First-principles data

Cs₁₄Rb₄O₇ [P3̄] by r²SCAN => density 3.02 g/cm³, energy above competing phases 46 meV/atom, cohesive energy 2.20 eV/atom, states at Fermi level 0.24 per eV per atom
RbLiAlF₅ [C2/c] by r2SCAN+rVV10 => density 3.46 g/cm³, energy above competing phases 26 meV/atom, cohesive energy 4.88 eV/atom
KV₃O₆(SeO₃)₂ [Cm] by r²SCAN => density 3.17 g/cm³, cohesive energy 4.88 eV/atom
NaHf₂BO₂ [P3̄m1] by r²SCAN => density 9.16 g/cm³, energy above competing phases 92 meV/atom, cohesive energy 6.36 eV/atom, states at Fermi level 0.15 per eV per atom
CrVO₄ [C2/m] by r2SCAN+U => density 4.08 g/cm³
Na₄Pd₂O [I4/mmm] by r²SCAN => density 4.73 g/cm³, energy above competing phases 76 meV/atom, cohesive energy 2.78 eV/atom, states at Fermi level 0.18 per eV per atom
CoTiN₂ [I4̄2d] by r²SCAN => density 4.90 g/cm³, energy above competing phases 140 meV/atom, cohesive energy 5.60 eV/atom
ReTeS [F-43m] by r2SCAN+rVV10 => density 8.98 g/cm³, energy above competing phases -30 meV/atom, cohesive energy 4.97 eV/atom
cubic GeTe [Fm-3m] by r2SCAN+rVV10 => density 6.33 g/cm³, energy above competing phases 49 meV/atom, cohesive energy 3.30 eV/atom [measured: density 6.14 g/cm³ (halite); GeTe (R3m): cohesive energy 589 kJ/mol, or 3.05 eV per atom (heats of formation)]
As₂Se₃ [R3̄] by r2SCAN+rVV10 => density 4.68 g/cm³, cohesive energy 2.89 eV/atom [measured: As2Se3 (amorphous): density 4.58 g/cm³ (298 K); As2Se3 (phase not stated): cohesive energy 2.93 eV per atom (heats of formation)]
MgPtBe₂ [Cmcm] by GGA-PBEsol => density 7.13 g/cm³, energy above competing phases 195 meV/atom, states at Fermi level 0.24 per eV per atom
CsAuSi2Cl6 [Pa-3] by r²SCAN => density 3.29 g/cm³, energy above competing phases 23 meV/atom, cohesive energy 3.46 eV/atom